Computed values

[r²SCAN] Y2Sc4InGaC2 in I4/mmm (remark: doubtful: differences from other cells or methods may come from unequal k-meshes, smearings or other settings): compression modulus = 97 GPa
[HSE] Cu₄In₄Se₇S in Imm2 (remark: doubtful: it includes the strain energy of another functional's geometry): ΔH_mix relative to CuInS₂ (P4̄m2) and CuInSe₂ (P4̄m2) = 3.152 meV/atom
[optPBE-vdW] ScRh₆P₄ in P6̄, Ag substitutional on Rh (AgRh) (11-fold site), 1/18 substitution (remark: doubtful: it includes the strain energy of another functional's geometry): substitutional energy = 1.8 eV
[r²SCAN+D3(BJ)] Ca2Mg3Y in P4/mmm, (110) surface, 8.1 Å film: WF = 3.3 eV
[r²SCAN+rVV10] HfTiS4 in C2/m, sheet, 2 layers: electron affinity (EA) = 5.8 eV
[HSE] (110) Li₂CaI₄ surface in C2/m, film thickness 13.0 Å: electron affinity (EA) = 2.2 eV
[r²SCAN] In3Ga2Al3N8 in Cmm2, Ge substituting for Ga (site 2 of 2), 1 in 4: calculated largest energy gap near the Fermi level = 1.374 eV, calculated gap between the highest occupied and lowest unoccupied levels = 0.000 eV
[optB88-vdW] Bi₂Sb₂S₃Te₃, neutral Bi-on-Te antisite defect (BiTe) (next to 2 Bi and 1 Sb) in a sheet, 20-atom host supercell, chemical potentials taken from the elemental phases (remark: doubtful: it includes the strain energy of another functional's geometry): E_form = 1.1 eV
[GGA-PBEsol] Mg3BN3 in P4/mmm, Cd substituting for B, 1 in 4: substitutional energy = 4.3 eV
[SevenNet-0 (machine-learned potential)] Ti4InGeC2 in P-6m2 (remark: without LO-TO splitting): maximum zone-center phonon frequency (no LO-TO splitting) = 519 cm^-1
[GGA-PBEsol] W₃Co₂Rh in P1̄: cell volume per atom = 13 A^3/atom
[r²SCAN] (010) Ge₃SiC surface in Cm, film thickness 3.7 Å: mean nearest-neighbour distance = 2.055 Å, extent of the slab's atomic coordinates along the surface normal = 3.766 Å, minimum nearest-neighbour distance = 1.805 Å
[PET-OMat-S+D3(BJ) (machine-learned potential)] Bi₃Sb₃S₂Te₇ in P1, isolated sheet, 1L nanosheet (remark: doubtful): formation enthalpy = -0.1 eV atom⁻¹
[HSE] CrB-type MnB, Re substitutional on Mn (ReMn), 1/12 substitution: average DOS within approximately ±0.4 eV of the Fermi level = 0.265 states/eV per atom, spin polarisation in the vicinity of the Fermi level = -25.10 %, total magnetic moment per cell = 33.72 μ_B, max. atomic spin moment m_s = 3.329 μ_B
[HSE] Ti₃Nb₂Al₂ in R3̄m: average DOS within approximately ±0.4 eV of the Fermi level = 0.787 states/eV per atom
[r²SCAN+SOC] In₅N₂As₃ in Imm2, P substitutional on As (PAs) (site 1 of 2), 1/9 substitution: average DOS within approximately ±0.4 eV of the Fermi level = 0.037 states/eV per atom
[GGA-PBEsol] HgZnS2, (100) film, about 10 Å thick (on the ordered crystal's own axes), with Se for the outermost S: electron affinity (EA) = 4.4 eV
[r²SCAN] LaCoN3 in C2/m, neutral N vacancy (site 1 of 3), 30-atom cell: total magnetic moment per cell = 1 μ_B, max. atomic spin moment m_s = 0.836 μ_B
[GGA-PBEsol] V5CoPt4 in P4/mmm, (110) surface, 7.5 Å film: surface energy σ = 3.0 J m⁻²
[PBEsol+D3(BJ)] Be₂Cu₄Sn₂PS₇ in Ima2, middle dopant pair (remark: doubtful: it includes the strain energy of another functional's geometry): energy change ΔE on forming the pair from isolated defects = -0.102 eV
[r²SCAN] CaRhSn2 in Cmcm, (001) surface, 11.2 Å film: mean nearest-neighbour distance = 2.746 Å, extent of the slab's atomic coordinates along the surface normal = 10.37 Å, minimum nearest-neighbour distance = 2.640 Å
[MACE-MPA-0 (machine-learned potential)] CaLaCuTe3 in P21/m, (110) surface, 7.7 Å film: surface energy σ = 0.4 J m⁻²
[DFT-LDA] KAlSe₂ in C2/c (remark: doubtful: it includes the strain energy of another functional's geometry): formation enthalpy = -1.1 eV atom⁻¹
[HSE] (110) Hf₂TaRu surface in P4/mmm, film thickness 6.8 Å: average DOS within approximately ±0.2 eV of the Fermi level = 0.759 states/eV per atom
[GGA-PBEsol] SrPdAl3, (100) film, about 13 Å thick: lattice constant a = 4.329 Å, length of lattice vector b = 10.94 Å, mean nearest-neighbour distance = 2.658 Å, distance between the outermost atomic planes = 11.06 Å
[SevenNet-0 (machine-learned potential)] Li₂PdTeO₆ in R3, neutral vacant Pd site (VPd), 40-atom host supercell, chemical potentials taken from the elemental phases: E_form = 4.5 eV
[MGGAC] LiGaSeS in I2₁2₁2₁: electron effective mass = 0.40 m_e
[GGA-PBEsol] beta-Mg₂Si, Sb substitutional on Si (SbSi), 1/16 substitution: calculated gap between the highest occupied and lowest unoccupied levels = 0.000 eV
[SevenNet-0 (machine-learned potential)] Rh₃Co₅ in P2/m: G_VRH = 55.95 GPa, VRH-averaged elastic modulus E = 151.8 GPa, isotropic Poisson ratio (VRH) = 0.357, longitudinal acoustic velocity (polycrystalline average) = 4.924 km/s, v_t (polycrystal) = 2.323 km/s, Debye temperature Θ_D from the average sound velocity = 339.2 K
[TM] MoIr₃O₈ in R3̄, neutral vacant O site (VO) (next to 2 Ir and 1 Mo), 24-atom supercell: average DOS within approximately ±0.4 eV of the Fermi level = 0.398 states/eV per atom
[GLLB-SC] B₄P₃Sb in I4̄2m: hole effective mass (harmonic mean over directions) = 0.281 m_e
[vdW-DF-cx] (100) Cd₂ZnS₂Te surface in Imm2, film thickness 6.2 Å (remark: doubtful: the cells may differ in a second way, such as a distortion that only some of them made, so their differences needn't come from the stated change): electron affinity (EA) = 3.8 eV